Computed values

| formula | space group | system | method | remark | result |
|---|---|---|---|---|---|
| amorphous multicomponent oxide with In, Ga and Zn cations in a mole ratio of 1:4:1 | - | Ga atom (neighbours O at 1.82, 1.86 and 1.87 Å; H at 1.59 Å; nearest metal Zn at 3.11 Å; 1.59 Å from the defect) at interstitial H (charge -1; as H on metal; nearest metals Ga at 1.6 Å, Zn at 1.8 Å, Ga at 2.8 Å, Ga at 2.9 Å and In at 3.1 Å) | r2SCAN meta-GGA | such values missed their lab check; a learned potential made the glass; usually not the lowest form at this charge; includes a lasting rearrangement of the glass | quadrupole coupling C_Q of ⁷¹Ga -12.4 MHz; field-gradient asymmetry η 0.49 |
| β-Si3N4(0001) (6.0 NH2/nm², 6.0 NH/nm²) | - | Zr atom (in C6H18N3Zr; bonded to 3 N, and to 2 N of the surface) of the adsorbed product of the step N-Zr(NEtMe)3* + NH3 → N-Zr(NH2)(NEtMe)2* + HNEtMe (earlier: Zr(NEtMe)4 binds at N-H and loses NEtMe as HNEtMe), surface concentration Γ = 0.67 nm⁻² | HSE06 ΔSCF on r2SCAN+rVV10 geometries | not checked against measurements; the product may have lower forms; less sure for a transition metal in a compound | core-level Zr 3d5/2 binding-energy shift (relative to Zr bonded to 4 N in gaseous Zr(NEtMe)4) -1.00 eV |
| HfO2(-111) (monoclinic, fluorinated, F coverage 18.3 nm⁻²) | - | C atom (bonded to H and 2 C, and to Hf of the surface) of intact adsorbed MgCp2, surface concentration Γ = 0.76 nm⁻² | PBEsol ΔSCF on r2SCAN+rVV10 geometries | not checked against measurements; the surface is metastable, as it has a lower form; partly dissociated, with a bond stretched by over 18%; a bond of the surface opens | core-level C 1s binding-energy shift (relative to C bonded to H, 2 C and Mg in gaseous MgCp2) 1.17 eV |
| O6Pb2TiZr | #160 | point defect Pt_Pb, 3a site, CN = 9 (O), d_avg = 2.77 Å | HSE06 hybrid DFT | a further charge may be stable | lowest stable charge 0.00 e |
| O vacancy near the interface of amorphous Al2O3 on monolayer MoS2 | - | within a-Al2O3, 1.5 Å beyond interface 1, first shell of 3 Al | TASK | one site in one model; one charge is only metastable; includes a wider rearrangement of the stack; not converged with the cell's size; a lower structure may be missing; the same calculation in HSE06 missed its lab check | transition level above valence band of monolayer MoS2 (+2/0) 3.15 eV |
| the reaction CuI* + Al* → AlI* + Cu* on Al/Cu-terminated θ-CuAl2(101) | - | - | r2SCAN+rVV10//rev-vdW-DF2 | this method puts whole depositions too far uphill | reaction energy (each species adsorbed separately) 0.23 eV |
| alpha-cristobalite SiO2(101) with mixed OSiMe3/OH termination (2.4 and 2.4 groups/nm², respectively) | - | band of the antisymmetric C-H stretch of CH3 bonded to Si (4 modes per cell) at the reacting site before the step O-H* + SiMe3(NMe2) → O-SiMe3* + HNMe2, computational cell 1.6 nm² in area | r2SCAN+rVV10 | not checked against measurements; one of several forms of this termination | infrared intensity (per cell, field normal to the surface) 7.8 km/mol |
| 4H-CSi | #186 | (Al_Si–Al_Si) defect complex, 4H polytype, charge -1, spin 1/2, on the hexagonal site of Si and the hexagonal site of Si, about Cs symmetry, nucleus: C with 3 Si at 1.85 to 1.87 Å and 1 Al at 2.01 Å, 3.14 Å from the atom with the most spin, mean of 2 alike | HSE06 hybrid DFT | - | isotropic ¹³C hyperfine coupling a 18.5 MHz; axial ¹³C hyperfine coupling b (A∥ = a + 2b) 16.3 MHz; net spin on the atom (in its Voronoi cell) 0.155 electrons; net s spin on the atom (in its PAW sphere) 0.005 electrons; net p spin on the atom (in its PAW sphere) 0.091 electrons |
| gaseous InMe(OAc) | - | name: (acetato)(methyl)indium | G0W0@ωB97X-D3(BJ)//ωB97X-D3(BJ) | not checked against measurements | binding energy of occupied level 13 (counted from the highest, with levels of like energy grouped) 18.2 eV; binding energy of occupied level 14 (counted from the highest, with levels of like energy grouped) 21.9 eV; binding energy of occupied level 15 (counted from the highest, with levels of like energy grouped) 24.1 eV; binding energy of occupied level 16 (counted from the highest, with levels of like energy grouped) 24.3 eV; binding energy of occupied level 17 (counted from the highest, with levels of like energy grouped) 24.3 eV; binding energy of occupied level 18 (counted from the highest, with levels of like energy grouped) 24.4 eV |
| single In atom adsorbed at a close-packed step of Al(100) | - | - | RPBE | the same calculation in r2SCAN+rVV10 missed its lab check on metal adatoms | adsorption energy at the step's foot, from the free atom (negative if bound) -2.253 eV |
| gaseous ScF | - | name: scandium monofluoride | binary-encounter-Bethe (BEB) theory on Hartree-Fock orbitals with an ωB97M-V threshold | not checked against measurements; its ionization threshold is unsure; spin-contaminated | electron-impact ionization rate coefficient (Maxwellian electrons, kT = 2 eV) 1.8e-15 m³/s; electron-impact ionization rate coefficient (Maxwellian electrons, kT = 3 eV) 7.1e-15 m³/s; electron-impact ionization rate coefficient (Maxwellian electrons, kT = 5 eV) 2.4e-14 m³/s; electron-impact ionization rate coefficient (Maxwellian electrons, kT = 10 eV) 7e-14 m³/s |
| amorphous InGaO_x (In/Ga = 1/1) | - | In atom (bonded to 5 O at 2.09 to 2.16 Å), quenched sample no. 8, free of defects | LAK on r2SCAN geometries | such values missed their lab check, which had only other elements; a learned potential made the glass | quadrupole coupling C_Q of ¹¹⁵In 147 MHz |